Calculated properties

The reaction Si-N + NH3 → Si-NH2 + H-N of one molecule with one Si-N bond in hydrogenated amorphous silicon carbonitride (SiCN:H) with 21% H (modelled as Si46N32C26H28) (at one 1.73 Å bond picked as typical, with the attacked Si bonded to 1 H, 2 N and 1 C, and the leaving N to 3 Si at angles of 123° and 126° to the bond, at the transition state) was studied in r²SCAN+rVV10 (remark: the glass is a bond-switching model; the attacked bond doesn't fully break), where its imaginary frequency ω_i of the unstable mode in an otherwise rigid glass equals 1040 cm-1, its Si–N distance (attacked atom to leaving atom) equals 1.93 Å, its distance between the attacked Si and the N of the molecule equals 1.86 Å, its distance between the attacking molecule's nitrogen and the transferring hydrogen equals 1.28 Å and its distance between the leaving-group nitrogen and the transferring hydrogen equals 1.22 Å. H2O2 oxidation of the Si–H bond of the Si model cluster Si(SiH3)(OH)2–H in water (3 further explicit waters, etchant at 1 mol/L, multistep oxidation) was studied in r²SCAN-D4/SMD//B3LYP-D4 (remark: this method missed its lab check), where its Gibbs energy change ΔG for forming the prereaction complex from the separated reactants at 25 °C equals 12.0 kJ/mol, its relative Gibbs energy of the intermediate adduct (25 °C, separated reactants taken as zero) equals 57.7 kJ/mol, its free energy of the second transition state (H–O bond forming, Si–H and O–O bonds breaking, hydrogen transfer) with respect to the isolated reactants at 25 °C equals 61.2 kJ/mol and its free energy of the product complex with respect to the isolated reactants at 25 °C equals -440.0 kJ/mol. substitutional B at the Si site 5.4 Å below the Sc-terminated ScSi(010) surface (axes c < a < b) was studied in rev-vdW-DF2 (remark: this method missed its lab check on pure metals; run without spin, though it may be magnetic), where its formation energy of substitutional B at the Si site relative to BH3(g) − 3/2 H2(g) and Si(s) equals -0.09 eV. Within RPBE ΔSCF on r²SCAN+rVV10 geometries, a Ti atom (in Br3Ti; bonded to 3 Br, and to Ru and 2 Al of the surface) of reacted TiBr4 (split into Br3Ti (on Al and Ru) and Br (on Ru)) on clean RuAl(110) (coverage 1.00 per nm²) (remark: its lab check passed, but had no case like this; its calibration, in a metal, may not carry over; other products may be lower; less sure for a transition metal in a compound) is found to have a Ti 2p3/2 core-level binding energy relative to E_F (calibrated against one experimental peak) of 454.51 eV. Within r²SCAN-D4//ωB97X-D3(BJ), the gas-phase dissociative ionization e⁻ + Sn(SMe)4 → Sn(SMe)3⁺ + SMe + 2 e⁻ (remark: not checked against measurements) is found to have a thermochemical threshold at 0 K of 9.17 eV. HCO(ads) → CO(ads) + H(ads) on Al-terminated Al3Ti(110) was studied in harmonic transition-state theory on r²SCAN+rVV10//rev-vdW-DF2 (remark: the same calculation in rev-vdW-DF2 missed its lab check on barriers), where its log10(k_1/s⁻¹), forward step, T = 200 °C equals 8.4, its log10(k_1/s⁻¹), forward step, T = 300 °C equals 9.4, its log10(k_1/s⁻¹), forward step, T = 400 °C equals 10.1 and its log10(k_rev/s⁻¹) at 300 °C, per site at unit coverages equals 8.2. Within ωB97M-V/SMD//B3LYP-D4 with no outer waters and a literature proton hydration energy, the aqueous half-reaction [Cu(C2H3N3)(H2O)5]²⁺ + e⁻ ⇌ [Cu(C2H3N3)(H2O)2]⁺ + 3 H2O (ligand, in any protonation state: 1,2,3-triazole) (remark: this method missed its lab check; the method's mean absolute error on like measurements is 0.49 V) is found to have an E°_red (vs. SHE) of 0.82 V. the asymmetric 52.2° grain boundary (5 -11 3)/(-5 -9 7) (Σ31) in CsCl-type RhAl was studied in RPBE (remark: not checked against measurements; may depend on the cell's size), where its grain boundary formation energy equals 1.44 J/m^2. Within r²SCAN+rVV10, the reaction Hf(hfac)3* + F* + Hhfac(g) → Hf(hfac)4* + HF(g) at a top Hf atom (originally bonded to 6 F) on non-crystalline HfF4 (1.39 nm² cell) (remark: not checked against measurements; a state may be metastable; crowded by its periodic images; includes a rearrangement of the surface; one site of one small amorphous model) is found to have a ΔE_uptake of the ligand of 0.37 eV. Within HSE06-D3(BJ)//r²SCAN+rVV10, tricarbonyl(2,3-dimethylbutadiene)ruthenium adsorbed on a full inhibitor layer of butylphosphonic acid (bound by BuPO3H2 + OH* → PC4H10O3* + H2O; 3.4 per nm²) on a-SiO2 (4.1 OH/nm²) (1.45 nm² cell) (remark: not checked against measurements; one patch of a glass that a learned potential made; the slab has a lower form) is found to have a molecular E_ads, negative for exothermic adsorption of -0.76 eV. the gas-phase reaction SiMe4 + NH3 → SiMe3(NH2) + CH4 was studied in PBE0-D3(BJ) (remark: not checked against measurements; the barrier from the reactants' complex may be much higher), where its ΔH‡ (298 K), one step, relative to separated reactants equals 208.6 kJ/mol and its S(TS) − ΣS(separated reactants) at 298 K and 1 bar, one step equals -122 J/(mol K). Within B3LYP-D4/C-PCM, the second transition state in the aqueous cleavage of the Si-O bond of Si(CH(CH3)2)(OH)2-OSiH3 (a cluster model of a low-k film or a silane's monolayer) by HF2⁻ (3 further explicit waters, etchant at 1 mol/L, associative path; at this point: Si-O breaks and H transfer) is found to have a Si–O(leaving group) distance of 1.944 Å and an absolute value of the imaginary frequency of 125 cm-1.